Simulation summary

crystal & space group & case & theory & remark & result \\
\hline
ordered ReS₀.₂₅Se₀.₂₅Te₁.₅ & P3m1, No. 156 & - & GGA-PBEsol & - & density of states within about 0.4 eV of the Fermi level 0.818 states/eV per atom; spin polarisation near the Fermi level 15.61 %; largest spin moment on one atom 0.547 μB \\
trigonal Pt$_7$Ge$_2$Si$_2$ & P3m1, trigonal & - & GGA-PBEsol & - & density of states within about 0.4 eV of the Fermi level 0.260 states/eV per atom \\
hexagonal TiMoCo$_4$ & P-6m2, hexagonal & [0001]–[1-100] shear strain: +2.4% & GGA-PBE & - & density of states within about 0.4 eV of the Fermi level 1.534 states/eV per atom; spin polarisation near the Fermi level -6.44 %; largest spin moment on one atom 1.013 μB; energy relative to the unstrained cell 1.545 meV/atom; shear stress 1.686 GPa \\
hexagonal ZrFe$_6$Si$_6$ & P6/mmm, hexagonal & - & GGA-PBEsol & not the ground state & density of states within about 0.4 eV of the Fermi level 0.868 states/eV per atom; spin polarisation near the Fermi level -41.37 %; largest spin moment on one atom 1.255 μB \\
monoclinic Au$_2$CuSn$_3$ & C2/m, monoclinic & (100) biaxial strain, ε = -2.4% & GGA-PBEsol & - & density of states within about 0.4 eV of the Fermi level 0.360 states/eV per atom; energy relative to the unstrained cell 11.74 meV/atom; mean in-plane stress, positive in tension -3.721 GPa \\
orthorhombic Hf$_2$ZrNbO$_8$ & Pmm2, orthorhombic & +1.5% [100] uniaxial strain, lateral dimensions fixed & GGA-PBE & doubtful & density of states within about 0.4 eV of the Fermi level 0.258 states/eV per atom \\
cubic Mo$_4$AlSe$_8$ & F-43m, cubic & - & GGA-PBE & doubtful: the average over energy may be far from the value at the Fermi level itself, and can even change the other way & density of states within about 0.4 eV of the Fermi level 0.387 states/eV per atom \\
monoclinic ZrAl$_5$C$_6$ & C2/m, monoclinic & [010]–[001] shear strain: +4.5% & GGA-PBE & - & density of states within about 0.4 eV of the Fermi level 0.523 states/eV per atom; energy relative to the unstrained cell 3.911 meV/atom; shear stress 2.689 GPa \\
monoclinic ordered Si$_{0.5}$Ge$_{2.5}$Sb$_4$ & Pm, monoclinic & - & GGA-PBEsol & - & density of states within about 0.4 eV of the Fermi level 0.373 states/eV per atom \\
monoclinic HfWO$_4$ & Pc, monoclinic & - & GGA-PBEsol & - & density of states within about 0.4 eV of the Fermi level 0.338 states/eV per atom \\
rhombohedral TiTa$_2$NbCo$_8$ & R3m, rhombohedral & under uniaxial strain of +1.6% in the [0001] direction & GGA-PBE & - & density of states within about 0.4 eV of the Fermi level 1.415 states/eV per atom; spin polarisation near the Fermi level -11.04 %; largest spin moment on one atom 0.366 μB \\
rhombohedral copper cobaltite & R3m, rhombohedral & +3% [0001] uniaxial strain, lateral dimensions fixed & GGA-PBEsol & - & density of states within about 0.4 eV of the Fermi level 0.677 states/eV per atom; spin polarisation near the Fermi level -5.85 %; largest spin moment on one atom 2.325 μB; energy relative to the unstrained cell 7.572 meV/atom; uniaxial stress, positive in tension 9.000 GPa \\